{"compound": "WP2 (tungsten diphosphide)", "space_group": "#36", "system": "(0 1 0) slab, 16.6 Å film", "method": "LDA", "density of states within about 0.2 eV of the Fermi level [states/eV per atom]": 0.325}
{"compound": "Fe4Ni", "system": "(001) film, about 7 Å thick", "method": "GGA-PBEsol", "density of states within about 0.2 eV of the Fermi level [states/eV per atom]": 1.340, "spin polarisation near the Fermi level [%]": -74.14, "largest spin moment on one atom [μB]": 2.908}
{"compound": "Hf3TiNb2N6(1 0 0) slab", "space_group": "#12", "system": "6.7 Å film", "method": "r²SCAN", "density of states within about 0.2 eV of the Fermi level [states/eV per atom]": 0.376}
{"compound": "CrMnAs2", "system": "(010) film, about 12 Å thick (on the ordered crystal's own axes), with Fe for the outermost Cr", "method": "revPBE", "density of states within about 0.2 eV of the Fermi level [states/eV per atom]": 0.673, "spin polarisation near the Fermi level [%]": -18.11, "largest spin moment on one atom [μB]": 2.325}
{"compound": "FeMoSi2(0 0 1) slab", "space_group": "#4", "system": "14.0 Å film", "method": "GGA-PBEsol", "density of states within about 0.2 eV of the Fermi level [states/eV per atom]": 0.871, "spin polarisation near the Fermi level [%]": -8.36, "largest spin moment on one atom [μB]": 1.369}
{"compound": "PtNiGeSi(1 0 0) slab", "space_group": "#31", "system": "3.5 Å film", "method": "GGA-PBEsol", "density of states within about 0.2 eV of the Fermi level [states/eV per atom]": 0.592}
{"compound": "MgAgAs-type YAuPb(1 1 0) slab", "system": "9.5 Å film", "method": "r²SCAN", "density of states within about 0.2 eV of the Fermi level [states/eV per atom]": 0.388}
{"compound": "HfTiC2(1 1 0) slab", "space_group": "#123", "system": "4.5 Å film", "method": "r²SCAN", "density of states within about 0.2 eV of the Fermi level [states/eV per atom]": 0.073}
{"compound": "low-temperature Ni3Sn2(0 0 1) slab", "system": "12.3 Å film", "method": "GGA-PBE", "density of states within about 0.2 eV of the Fermi level [states/eV per atom]": 0.669}
{"compound": "FeCoAs2", "space_group": "Pmn21", "system": "(010) surface, 10.4 Å film", "method": "GGA-PBEsol", "remark": "doubtful", "density of states within about 0.2 eV of the Fermi level [states/eV per atom]": 0.968}
{"compound": "tetragonal tungsten disilicide(0 0 1) slab", "space_group": "#139", "system": "3.9 Å film", "method": "GGA-PBE", "density of states within about 0.2 eV of the Fermi level [states/eV per atom]": 1.089}
{"compound": "FeTi2S4(0 0 1) slab", "space_group": "#12", "system": "5.0 Å film", "method": "GGA-PBE", "remark": "doubtful", "density of states within about 0.2 eV of the Fermi level [states/eV per atom]": 0.745}